Calculated properties

## AlN, Ti_{Al}-Si_{Al}, charge +1, spin 1/2, about C1 symmetry, nucleus: Al with 4 N at 1.88 to 1.89 Å, 3.13 Å from the atom with the most spin
DD-PBE0 on HSE06 geometries results
quadrupole coupling eQVzz/h of ²⁷Al: -1.78 MHz
net spin on the atom (in its Voronoi cell): 0.004 electrons